First-principles data

According to vdW-DF3-opt2, lead tin sulfide (PbSnS2) (C2/m) has a theoretical energy separation between the highest filled and lowest empty states of 0.063 eV. At the AM05 level, the neutral In(Bi) defect in indium bismuth oxide (InBiO4) (P2/c) (24-atom simulation cell) shows a theoretical energy separation between the highest filled and lowest empty states of 0.000 eV. At the r2SCAN meta-GGA level, the In(Sn) defect (site 1 of 3) in Sn3Ge11Si2 (P3m1) (site fraction 1/9) shows a theoretical energy separation between the highest filled and lowest empty states of 0.000 eV. According to mBEEF, the Ru(In) defect (site 3 of 4) in In4NP2As (P1) (site fraction 1/16) has a theoretical energy separation between the highest filled and lowest empty states of 0.000 eV. According to HSE12s, thallium iron chloride (Tl3FeCl5) (Fmmm) has a theoretical energy separation between the highest filled and lowest empty states of 3.852 eV and a maximum atom-resolved spin moment of 3.655 μB. According to HSE06 hybrid DFT, Pb substituting for Bi (site 1 of 2) in MgBiO3 (R3) (25% Pb) has a theoretical energy separation between the highest filled and lowest empty states of 0.850 eV, a cell spin magnetic moment of 1 μB and a maximum atom-resolved spin moment of 0.190 μB. According to DSH, vanadium incorporated on the gallium sublattice in β-GaN (site fraction 1/16) has a theoretical energy separation between the highest filled and lowest empty states of 3.327 eV, a cell spin magnetic moment of 2 μB and a maximum atom-resolved spin moment of 1.661 μB. At the HSE06 hybrid DFT level, Ga substituting for Al (site 2 of 3) in In3Al3N5P (Cm) (1 in 9) shows a theoretical energy separation between the highest filled and lowest empty states of 0.000 eV.